formula & system & theory & remark & Bader charge on O in the ground state [e] & Q$_{Bader}$ of O (final state, incl. core-hole charge) [e] \\
\hline
α-cristobalite SiO$_{2}$(101) surface with 4.9 single silanol groups per nm² & surface O atom (bonded to Si, and to Si of the adsorbate; 0.4 Å below the adsorbate-free surface's top heavy atom) beside the adsorbed product of the step O-SiMe3* + SiCl4 → O-SiCl3* + SiMe3Cl (earlier: SiMe3(NMe2) binds at O-H and loses NMe2 as HNMe2), 0.61 nm⁻² coverage & r2SCAN on r2SCAN+rVV10 geometries & the product may have lower forms & -1.62 & -0.92 \\